DFT results

Compound & Symmetry & Case & Method & Result \\
\hline
Pt$_{5}$TiP & P4/mmm & +1% isotropic strain within the (001) plane & r²SCAN & DOS within ~0.2 eV of E$_{F}$ 0.601 states/eV per atom; energy relative to the unstrained structure 3.246 meV atom⁻¹; mean in-plane normal stress in the tension-positive convention 3.129 GPa \\
niobium gallium carbide MAX phase & P6$_{3}$/mmc & ε_[11$\bar{2}$0] = +1.6%, uniaxial & GGA-PBEsol & DOS within ~0.2 eV of E$_{F}$ 0.435 states/eV per atom; energy relative to the unstrained structure 2.952 meV atom⁻¹; axial stress under uniaxial loading (tensile positive) 4.109 GPa \\
fluorite-type magnesium hydride & - & - & rVV10 & DOS within ~0.2 eV of E$_{F}$ 0.067 states/eV per atom; shear modulus (VRH average) 18.64 GPa; VRH Young's modulus 50.70 GPa; elastic stiffness c11 150.4 GPa; elastic stiffness c12 15.39 GPa; elastic stiffness c44 4.69 GPa \\
YCuPb & P63/mmc & - & r²SCAN+rVV10 & DOS within ~0.2 eV of E$_{F}$ 0.295 states/eV per atom \\